Computed values

According to r2SCAN+D3(BJ), a 2D slab of Mo1 Re1 S3 Se1 [Pm, monoclinic] (3 layers) has a mean NN distance of 2.400 Å, a vertical distance between the top and bottom atoms of 15.89 Å and a mean interlayer d-spacing of 6.260 Å.

At the DFT-r2SCAN level, the (100) surface of Al2 As2 Ga1 Sb1 [I-4m2, tetragonal] (4.2 Å film) shows a mean NN distance of 2.433 Å, a height difference between the highest and lowest nuclei in the film of 3.926 Å and a minimum nearest-neighbour distance of 2.380 Å.

According to DFT-PBEsol, the (110) surface of MoGeSi [I4mm] (4.6 Å film) has a mean NN distance of 2.517 Å, a height difference between the highest and lowest nuclei in the film of 2.554 Å and a minimum nearest-neighbour distance of 2.469 Å.

At the DFT-PBE level, the (100) surface of W3Mo2 [C2/m] (13.0 Å film) shows a mean NN distance of 2.645 Å, a height difference between the highest and lowest nuclei in the film of 11.30 Å and a minimum nearest-neighbour distance of 2.560 Å.

According to DFT-PBEsol, the (100) surface of Ce1 Fe1 Si1 [P4/nmm, tetragonal] (6.0 Å film) has a mean NN distance of 2.423 Å, a height difference between the highest and lowest nuclei in the film of 4.377 Å and a minimum nearest-neighbour distance of 2.288 Å.

According to DFT-PBEsol, the (11-20) surface of Co1 Pd1 [P-6m2, hexagonal] (8.0 Å film) has a mean NN distance of 2.422 Å, a height difference between the highest and lowest nuclei in the film of 6.854 Å and a minimum nearest-neighbour distance of 2.310 Å.

At the DFT-PBE level, the (10-10) surface of Ta2ZrN3 [P-62m] (18.3 Å film) shows a mean NN distance of 2.114 Å, a height difference between the highest and lowest nuclei in the film of 17.61 Å and a minimum nearest-neighbour distance of 1.933 Å.

At the DFT-PBE level, the (11-20) surface of Ni1 Se2 Zn1 [R-3m, rhombohedral] (7.2 Å film) shows a mean NN distance of 2.425 Å, a height difference between the highest and lowest nuclei in the film of 5.438 Å and a minimum nearest-neighbour distance of 2.349 Å.

At the DFT-r2SCAN level, the (100) surface of AlGaN2 [P-4m2] (11.0 Å film) shows a mean NN distance of 1.876 Å, a height difference between the highest and lowest nuclei in the film of 9.455 Å and a minimum nearest-neighbour distance of 1.784 Å.

According to DFT-PBE, the (110) surface of Al1 Cu1 In1 Mn1 [P4mm, tetragonal] (6.3 Å film) has a mean NN distance of 2.625 Å, a height difference between the highest and lowest nuclei in the film of 4.991 Å and a minimum nearest-neighbour distance of 2.540 Å.

According to DFT-PBE, a (0001) film of GaP (about 13 Å thick, with Al for the outermost Ga) has a mean NN distance of 2.348 Å, a vertical distance between the top and bottom atoms of 10.47 Å and a distance from a substituted site to the nearest host atom in the film of 2.391 Å.

At the r2SCAN+rVV10 level, a 2D slab of ordered W0.5Mo0.5O3 [Pmn2_1, orthorhombic] (2 layers) shows a mean NN distance of 1.776 Å, a vertical distance between the top and bottom atoms of 13.32 Å and a mean interlayer d-spacing of 6.980 Å.

At the DFT-PBEsol level, the (001) surface of CoNiGeSi [P21/m] (11.7 Å film) shows a mean NN distance of 2.280 Å, a height difference between the highest and lowest nuclei in the film of 10.44 Å and a minimum nearest-neighbour distance of 2.260 Å.

At the DFT-r2SCAN level, the (11-20) surface of NiCuSb2 [P-3m1] (6.1 Å film) shows a mean NN distance of 2.542 Å, a height difference between the highest and lowest nuclei in the film of 4.160 Å and a minimum nearest-neighbour distance of 2.494 Å.

According to DFT-PBE, the (110) surface of rock-salt sodium bromide [Fm-3m, cubic] (10.6 Å film) has a mean NN distance of 2.932 Å, a height difference between the highest and lowest nuclei in the film of 8.566 Å and a minimum nearest-neighbour distance of 2.869 Å.

According to DFT-PBEsol, the (0001) surface of Al3 Cu2 [P-3m1, trigonal] (20.0 Å film) has a mean NN distance of 2.467 Å, a height difference between the highest and lowest nuclei in the film of 18.53 Å and a minimum nearest-neighbour distance of 2.421 Å.